Ti4In9Hg [Pm] (close pair) was studied in DFT (PBEsol) (remark: doubtful: the reference from which the result counts may be unsound), where its pair interaction energy (negative = attractive) equals 0.046 eV.
Ag4Cu4O5P [P2/c, monoclinic] (middle impurity pair) was studied in HSE06 hybrid DFT (remark: doubtful: it includes the strain energy of another functional's geometry), where its pair interaction energy (negative = attractive) equals -4.240 eV.
Al4Ga4N7O [R3m, rhombohedral] (middle impurity pair) was studied in HSE06 hybrid DFT (remark: doubtful: it includes the strain energy of another functional's geometry), where its pair interaction energy (negative = attractive) equals 0.246 eV.
Ca2In7La4SnSr2 [Cm, monoclinic] (middle impurity pair) was studied in GAM (remark: doubtful: it includes the strain energy of another functional's geometry), where its pair interaction energy (negative = attractive) equals 0.022 eV.
Within mBEEF, Rh6S5SbSn6 [P-1, triclinic] (middle impurity pair) (remark: doubtful: it includes the strain energy of another functional's geometry) is found to have a pair interaction energy (negative = attractive) of 0.222 eV.
Within PET-OMat-S (machine-learned potential), Co16Ni2P9 [Cm] (close pair) (remark: doubtful) is found to have a pair interaction energy (negative = attractive) of -0.174 eV.
AuAs2OF11 [P1] (close pair) was studied in HSE06+D3(BJ) (remark: doubtful: it includes the strain energy of another functional's geometry), where its pair interaction energy (negative = attractive) equals 0.589 eV.
Within WC, AsHfMoSi7W2 [Amm2, orthorhombic] (middle impurity pair) (remark: doubtful: it includes the strain energy of another functional's geometry) is found to have a pair interaction energy (negative = attractive) of 0.041 eV.